Calculated properties

one-shot HSE06 on r²SCAN+rVV10 orbitals and geometries gives a free-standing rhombohedral (R3) HfO2(111) slab with 5 cation layers (indexed on a 5.1 × 5.1 × 5.1 Å cell, with 2 H2O taken up on each face per 44 Å² cell, faces named by its polarization as cut) (remark: the same calculation in r2SCAN+rVV10 missed its lab check; the film left that phase as it relaxed, and what it became depends on the search; rough, as the bare film leaves this phase) an E_ads per H2O on the clean slab (negative if exothermic) of -1.290 eV.
PBEsol on r²SCAN+rVV10 geometries predicts that a free-standing (001) slab of polar orthorhombic (Pca21) ZrO2 with 6 cation layers (polar c axis, +1.5% in-plane biaxial strain, 1 OH⁻ on the P+ face and 1 H⁺ on the P− face per 27 Å²) (remark: not checked against measurements; rough, as the bare film leaves this phase) has a ΔE per surface charge pair added by H2O uptake, vs. the bare slab (negative if favorable) of -0.707 eV.
one-shot HSE06 on r²SCAN+rVV10 orbitals and geometries gives a free-standing (011) slab of polar orthorhombic (Pca21) Hf0.5Zr0.5O2 with 8 cation layers (polar axis c, Hf and Zr in alternate planes, with 1 × (3 O replaced by 2 N) on each face per 37 Å² cell) (remark: not checked against measurements; includes the effect of the field from its faces' net charge; rough, as the bare film leaves this phase) an energy of the substituted film plus released H2O minus that of the bare film plus consumed NH3, per 3 O replaced by 2 N of 4.558 eV.
PBEsol on r²SCAN+rVV10 geometries gives a freestanding (0001)-oriented film of wurtzite ZnO (P63mc, 6 cation layers thick) (NH2⁻/H⁺ adsorbed on the positive/negative polar surface, 2 of each per 2×2 supercell of area 36 Å²) (remark: not checked against measurements; rough, as the bare film leaves this phase) a ΔE per surface charge pair added by NH3 uptake, vs. the bare slab (negative if favorable) of -2.269 eV.